Computed values

AsHgInSe in No. 160 (+2.25% shear deformation between [1-100] and [11-20]) was studied in DFT-LDA, where its calculated energy gap equals 0.00 eV.